First-principles data

1. Ge–O bond cleavage in GeF<sub>3</sub>-OSiH<sub>3</sub> (a cluster model of SiGe oxide) by HF in aqueous solution, 3 additional explicit water molecules, 1 M etchant, associative mechanism: ωB97M-V/SMD//B3LYP-D4 (remark: this method missed its lab check; in ωB97M-V/SMD it lies below a neighboring minimum, so is no barrier from that side) ΔG(TS3, H transfer) vs. separated reactants at 25 °C -51.3 kJ/mol, relative Gibbs energy of TS4 (hydrogen transfer, 25 °C, separated reactants taken as zero) -35.4 kJ/mol
2. the reaction Ir(CH2CHCH2)2* + O* → Ir(CH2CHCH2)(CH2CHCH)* + OH* on Ir(211): harmonic transition-state theory on r2SCAN+rVV10//rev-vdW-DF2 (remark: the same calculation in rev-vdW-DF2 missed its lab check on barriers) log10 of the forward rate constant in site⁻¹ s⁻¹ at 200 °C and unit coverages -3.1, log10 of the forward rate constant in site⁻¹ s⁻¹ at 300 °C and unit coverages -0.4, log10 of the forward rate constant in site⁻¹ s⁻¹ at 400 °C and unit coverages 1.5, log10 of the site-normalized backward rate constant in s⁻¹ at unit coverages, 300 °C -2.0
3. B-Nb<sub>2</sub>O<sub>5</sub>, scandium-on-niobium substitution (Sc<sub>Nb</sub>): HSE06 Sc–O nearest-neighbour bond length for charge 0 1.97 Å, Sc off-site displacement, q = 0 0.20 Å, Sc–O nearest-neighbour bond length for charge -1 2.02 Å, Sc off-site displacement, q = -1 0.19 Å, Sc–O nearest-neighbour bond length for charge -2 1.98 Å, Sc off-site displacement, q = -2 0.07 Å
4. Si<sub>2</sub>H<sub>6</sub> on an unpassivated Si(100) wafer surface, p(2×2) with buckled dimers, adsorbed without dissociation, 0.85/nm²: r2SCAN+rVV10 (remark: at best metastable, as a reacted form is lower in r2SCAN+rVV10) min. d(H–Si), adsorbate H to surface Si 1.79 Å, largest change in Si–H bond distance upon adsorption 0.075 Å, largest Si-Si bond length change, adsorbed minus free molecule 0.006 Å
5. oxygen vacancy (V_O) close to the interface between amorphous Al<sub>2</sub>O<sub>3</sub> and amorphous InGaZn<sub>4</sub>O<sub>7</sub>, 0.2 Å into the amorphous InGaZn4O7 from interface 2, total charge 0, reaction: the O vacancy + H2 → 2 H on its cations: HISS (remark: one path at one site in one model; an end point may not be fully relaxed; not checked against measurements) E<sub>a</sub>,fwd 0.83 eV
6. Mg–Ni pair (neutral atoms, isolated), lowest-energy state found, separate α and β spatial orbitals: scalar-relativistic MP2 (remark: unlike r2SCAN's) 2M_S at R = 0.9 Å 0.00, 2M_S at R = 1.8 Å 0.00, 2M_S at R = 2 Å 0.00, 2M_S at R = 2.2 Å 0.00
7. amorphous mixed oxide of indium, gallium and zinc in the atomic proportions 1:1:4, O atom (bonded to 4 Zn; 2.94 Å from the defect) at interstitial H (charge -1; as a hydroxyl; nearest metals Ga at 2.4 Å, Zn at 2.5 Å, Zn at 2.6 Å, Ga at 2.8 Å and Ga at 3.0 Å): r2SCAN (remark: such values missed their lab check; a learned potential made the glass; it may ionize in a larger cell; metals trap two of the electrons, and in HSE06 such forms are almost never as stable as charge +1) C_Q (e²qQ/h) of ¹⁷O -2.55 MHz, EFG asymmetry parameter η 0.86
8. amorphous InGaZnO4, Ga atom (bonded to 4 O; 3.88 Å from the defect) at interstitial H (charge -1; as H on metal; nearest metals Zn at 1.7 Å, Zn at 1.7 Å, Ga at 2.8 Å, Zn at 3.4 Å and Ga at 3.5 Å): r2SCAN (remark: such values missed their lab check; a learned potential made the glass; usually not the lowest form at this charge; includes a lasting rearrangement of the glass) gallium-71 quadrupolar coupling C_Q -11.3 MHz, EFG asymmetry parameter η 0.62
9. second reaction intermediate for Si–N bond cleavage by H<sub>3</sub>PO<sub>4</sub> in the silicon nitride cluster model Si(NHSiH<sub>3</sub>)<sub>2</sub>(OH)-NHSiH<sub>3</sub> in aqueous solution, 3 further explicit waters, etchant at 1 mol/L, associative path; at this point: adduct: B3LYP-D4/C-PCM distance between the central Si and the leaving N 1.973 Å
10. [CoF<sub>4</sub>(OH)(H<sub>2</sub>O)]²⁻ anion in water, geometry: octahedral, multiplicity: 1: B3LYP-D4/C-PCM with 12 explicit outer waters average cobalt–fluorine bond length 1.878 Å, average Co–OH bond length 1.865 Å, mean Co–O(water) bond distance 1.979 Å, number of solute–outer water hydrogen bonds with the solute as donor 2, H-bond count with outer waters (solute as acceptor) 10
11. reaction of adsorbed HBr with adsorbed O to form adsorbed OH and adsorbed Br on molybdenum (110): optB88-vdW//rev-vdW-DF2 (remark: not checked against measurements) ΔE<sub>rxn</sub> (species adsorbed separately) -1.44 eV
12. adsorbed Ta(NH<sub>2</sub>)Cl<sub>3</sub> species on the N-terminated (10-11) facet of ε-phase TaN: optB88-vdW//rev-vdW-DF2 (remark: the same calculation in rev-vdW-DF2 missed its lab check; some starts fell apart, so it may be short-lived) formation energy w.r.t. Ta(s) + HCl(g) + NH<sub>3</sub>(g) + H<sub>2</sub>(g) -7.42 eV
13. alpha-Al<sub>2</sub>O<sub>3</sub>, cadmium-on-aluminum substitution (Cd<sub>Al</sub>), N↑ − N↓ equivalent to 1 μB at q = 0 and 0 μB at q = -1: HISS ΔQ (0/-1) 1.59 amu^½ Å, peak atomic displacement for the 0/-1 charge-state pair 0.16 Å
14. pristine rhodium (111) substrate, surface Rh atom (bonded to H and 9 Rh; level with the adsorbate-free surface's top heavy atom; one of 6 alike) beside reacted GeH4 (split into GeH (on Rh) and 3 × H (on Rh)), adsorbate coverage of 1.01 per nm²: r2SCAN+rVV10 (remark: other products may be lower) length of the Rh–H bond 1.88 Å, min. Rh-Rh bond distance 2.61 Å, maximum Rh–Rh bond length 2.72 Å
15. Kr–Nb pair (neutral atoms, isolated), lowest-energy state found, separate α and β spatial orbitals: scalar-relativistic Hartree-Fock (remark: unlike r2SCAN's) 2M_S at R = 1.1 Å 5, 2M_S at R = 1.2 Å 5, 2M_S at R = 1.3 Å 5, 2M_S at R = 1.5 Å 5
16. gaseous B(AsH3), name: (arsine)boron: ωB97M-V//ωB97X-D3(BJ) (remark: not checked against measurements) vertical ionisation energy (VIE) 6.75 eV, adiabatic ionisation energy 6.63 eV, EA_v 0.36 eV, adiabatic electron affinity (AEA) with the anion as a loose complex of fragments 0.85 eV, vertical electron detachment energy of the weakly bound anionic fragment complex 0.83 eV
17. clean (0001) surface of ruthenium, reaction HfCp2Cl2 → Hf(C5H5)2Cl* + Cl* (HfCp2Cl2 = dichlorobis(cyclopentadienyl)hafnium) at a full inhibitor layer of acetic acid (bound by AcOH → C2H3O2* + ½ H2; 7.6 per nm²), cell footprint 1.57 nm², gas pressure set to 10 Pa: transition-state theory on rev-vdW-DF2//r2SCAN+rVV10 (remark: not checked against measurements; a surface atom is drawn up, over an unknown barrier; an inhibitor lifts off the surface, over an unknown barrier; from a constrained structure, not a true saddle; includes a rearrangement of the surface; the inhibitors move aside, over an unknown barrier; with estimated vibrations) log10 of the first-order rate constant for reaction of the adsorbed species, in s⁻¹, at 250 °C -27.6
18. amorphous SiO2 with 4.1 OH per nm², imidazole adsorbed, 1.45 nm² cell: transition-state theory on ωB97M-V//r2SCAN+rVV10 (remark: not checked against measurements; one patch of a glass that a learned potential made; the slab has a lower form) Arrhenius activation energy of molecular desorption at 250 °C 1.18 eV, log10 of the first-order rate constant for molecular desorption in s⁻¹ at 150 °C 2.9, log10 of the first-order rate constant for molecular desorption in s⁻¹ at 250 °C 5.6, log10 of the first-order rate constant for molecular desorption in s⁻¹ at 350 °C 7.4, log10 of the first-order rate constant for molecular desorption in s⁻¹ at 450 °C 8.7
19. interstitial oxygen in amorphous indium gallium oxide (In:Ga = 1:5), site hosting a peroxo group at defect charge 0, each O bound to two Ga (1.97, 2.01 Å for one and 1.92, 2.02 Å for the other), Fermi level at the bottom of the conduction band, with respect to 1/2 O<sub>2</sub>: r2SCAN (remark: a learned potential made the glass; not checked against measurements, and a related check on crystals missed; a single hole may be bound too weakly; one site in one model) formation energy of the defect in the -1 charge state 0.16 eV
20. HfSiO<sub>4</sub> in I4<sub>1</sub>/amd, no. 141, hydrogen interstitial (H<sub>i</sub>), charge -1, atom: O with 1 Si at 1.72 Å and 2 Hf at 2.12 to 2.25 Å, 3.3 Å from the defect: HSE06 ΔSCF on r2SCAN geometries (remark: such values missed their lab check) binding-energy shift of the O 1s photoemission peak from its position in the defect-free material -0.96 eV
21. β-Ga<sub>2</sub>O<sub>3</sub> film (C2/m phase, (-201) orientation, free-standing, 6 cation layers), indexed on a 12.2 × 3.0 × 5.8 Å cell, 2×1 cell, with 1 × (O replaced by 2 F) on each face per 45 Å² cell: r2SCAN+rVV10 (remark: not checked against measurements) effective coordination number (ECoN) of cation layer 1, counted from the surface (average of the two surfaces) 4.6, effective coordination number (ECoN) of cation layer 2, counted from the surface (average of the two surfaces) 4.9, effective coordination number (ECoN) of cation layer 3, counted from the surface (average of the two surfaces) 4.9
22. the aqueous cleavage of the Si-H bond of Si(OSiH3)2(SiH3)-H (a cluster model of silicon's native oxide) by HF, 3 further explicit waters, etchant at 1 mol/L, associative path: ωB97M-V/C-PCM//B3LYP-D4 (remark: this method missed its lab check; the change with temperature is unreliable) lg(k/s⁻¹) per bond from Eyring theory at 80 °C and c(etchant) = 1 mol/L -1.3
23. gas-phase ion-pair formation e⁻ + GeH3(NEtMe) → GeH2(NEtMe)⁺ + H⁻ + e⁻: PBE0-D3(BJ)//ωB97X-D3(BJ) (remark: not checked against measurements) minimum energy thermochemically required for the reaction at 0 K 9.02 eV
24. In<sub>2</sub>O<sub>3</sub> with an amorphous structure, O atom (neighbours In at 2.08 Å (which has 5 O), In at 2.13 Å (5 O), In at 2.38 Å (6 O), In at 2.64 Å (6 O); 3.89 Å from the defect) at an O vacancy (charge 0; the missing O was bonded to 4 In; nearest metals In at 1.8 Å, In at 2.2 Å, In at 2.9 Å, In at 3.0 Å and In at 3.1 Å): r2SCAN (remark: not checked against measurements; a learned potential made the glass; it may ionize in a larger cell; includes a lasting rearrangement of the glass; with the core hole its sign may differ) initial-state chemical shift of the O 1s binding energy from its mean in the defect-free film -0.03 eV, O 1s binding energy shift in the initial-state approximation, relative to the same atom without the defect 0.64 eV
25. wurtzite GaN in P6<sub>3</sub>mc, no. 186, sulfur-on-nitrogen substitution (S<sub>N</sub>), q = +1: r2SCAN S–Ga distance to the 3 nearest Ga neighbors 2.25 Å, k<sub>stretch</sub>(S–Ga) for the 3 nearest Ga atoms 7.8 eV/Å², S–Ga distance (4th nearest Ga atom) 2.27 Å, k<sub>stretch</sub>(S–Ga) for the 4th nearest Ga 6.9 eV/Å²
26. bare (001) surface of C54-TiSi<sub>2</sub>, surface Ti atom (bonded to 8 Si, and to Cl of the adsorbate; level with the adsorbate-free surface's top heavy atom) beside intact adsorbed HCl, adsorbate coverage of 0.64 per nm²: r2SCAN ΔSCF on r2SCAN+rVV10 geometries (remark: its lab check passed, but had no case like this; the thin slab distorts; the surface is metastable, as it has a lower form; at best metastable, as a reacted form is lower) Ti 2p3/2 BE shift from the substrate signal 0.53 eV, Ti 2p3/2 BE shift from the substrate line (initial-state part only) 0.89 eV, final-state contribution to the Ti 2p3/2 core-level shift relative to the substrate peak -0.36 eV
27. MeSH adsorbed on hydroxylated monoclinic HfO2(-111), with 2.3 terminal OH and 2.3 bridging OH per nm², adsorbed without dissociation, 0.76/nm²: ωB97M-V//r2SCAN+rVV10 (remark: not checked against measurements) binding energy to the surface (negative if bound) -1.02 eV
28. shorted MIM capacitor with a wurtzite AlN(0001) dielectric and Ir(110) electrodes, 8-cation-layer film, fcc Ir electrodes strained to the film's lattice, monodomain, sharp interfaces: r2SCAN+rVV10 (remark: the same calculation in HSE06 missed its lab check) Φ<sub>n</sub> (P pointing away from the interface) 3.34 eV, electron barrier Φ<sub>e</sub> at the interface with positive bound polarization charge 2.80 eV, Schottky barrier for holes Φ<sub>Bp</sub> (P away from the contact) 1.57 eV, Φ<sub>p</sub> (P pointing toward the interface) 2.11 eV
29. hexafluoroacetylacetone (enol) adsorbed on amorphous Si2N2O with 1.7 NH2, 3.4 OH and 3.4 NH per nm², coverage 0.85 per nm², intact: r2SCAN+rVV10 (remark: one small patch, and a learned potential made the glass; the surface is metastable, as it has a lower form; at best metastable, as a reacted form is lower in r2SCAN+rVV10) min. d(O–Si), adsorbate O to surface Si 1.81 Å, min. d(C–N), adsorbate C to surface N 1.52 Å, shortest H···acceptor distance in an O-H···O hydrogen bond from the adsorbate 1.75 Å, largest C-C bond length change, adsorbed minus free molecule 0.119 Å, largest change in C–O bond distance upon adsorption 0.084 Å, largest change in O–H bond distance upon adsorption -0.027 Å
30. amorphous mixed oxide of indium, gallium and zinc in the atomic proportions 2:1:1, Ga atom (bonded to 4 O; to 5 O without the defect; 2.50 Å from the defect) at an O vacancy (charge +2; the missing O was bonded to 2 Ga and 1 Zn; nearest metals Zn at 2.0 Å, Ga at 2.2 Å, Ga at 2.3 Å, Ga at 2.5 Å and Ga at 3.3 Å): r2SCAN (remark: not checked against measurements; a learned potential made the glass; without the cell's charged background, about 0.2 eV higher per unit of positive charge; with the core hole its sign may differ) initial-state chemical shift of the Ga 1s binding energy from its mean in the defect-free film 0.66 eV, Ga 1s binding energy shift in the initial-state approximation, relative to the same atom without the defect 0.43 eV
31. reaction Ir(Me-amd)(CO)* → Ir(Me-amd)* + CO* on Si-terminated IrSi(011) (axes b < a < c), Me-amd: N,N'-dimethylacetamidinate: optB88-vdW//rev-vdW-DF2 (remark: the same calculation in rev-vdW-DF2 missed its lab check) E<sub>a</sub> from the adsorbed reactant 1.20 eV
32. wurtzite AlN (0001) film sandwiched between short-circuited MoO<sub>2</sub>-terminated SrMoO<sub>3</sub>(001) electrodes, 8 cation planes thick, cubic perovskite SrMoO3 strained to fit the film, single domain: LDA on r2SCAN+rVV10 geometries (remark: not checked against measurements; an electrode reconstructed; an interface reacted; sensitive to spin) E<sub>z</sub> in the film (+z along the out-of-plane polarization) -6.9 MV/cm